| Crystal | System | Theory | Remark | BE(Co 2p3/2) relative to the Fermi edge with single-line experimental calibration [eV] |
|---|---|---|---|---|
| clean (100)-oriented TiN surface | Co atom (in C6H5CoO; bonded to 6 C, and to Ti of the surface) of the adsorbed product of the step CoCp(CO)2 → Co(C5H5)(CO)* + CO*, coverage 0.86 per nm² | RPBE ΔSCF on r2SCAN+rVV10 geometries | its lab check passed, but had no case like this; its calibration, in a metal, may not carry over; the product may have lower forms; less sure for a transition metal in a compound | 778.74 |
| bare CoSi2(111) slab whose topmost trilayer is Si–Co–Si | surface Co atom (bonded to 7 Si, and to Si of the adsorbate; 0.4 Å below the adsorbate-free surface's top heavy atom) beside reacted SiBr4 (split into Br2Si (on Co and Si) and 2 × Br (on Co and Si)), coverage 0.91 per nm² | r2SCAN ΔSCF on r2SCAN+rVV10 geometries | its lab check passed, but had no case like this; its calibration, in a metal, may not carry over; other products may be lower | 778.63 |
| Ru(0001), with a quarter layer of O in hcp hollows (2×2) | Co atom (bonded to N and 3 C, and to 3 Ru of the surface) of intact adsorbed Co(CO)3(NO), coverage 0.99 per nm² | RPBE ΔSCF on r2SCAN+rVV10 geometries | its lab check passed, but had no case like this; its calibration, in a metal, may not carry over; less sure for a transition metal in a compound | 779.86 |
| clean (0001) surface of cobalt | surface Co atom (bonded to 9 Co, and to C of the adsorbate; 0.1 Å above the adsorbate-free surface's top heavy atom; one of 2 alike) beside the adsorbed product of the step OMe* → O* + CH3* (earlier: OMe is adsorbed alone), coverage 1.19 per nm² | r2SCAN ΔSCF on r2SCAN+rVV10 geometries | its calibration, in a metal, may not carry over; the product may have lower forms; about the mean of a spin-split line | 778.33 |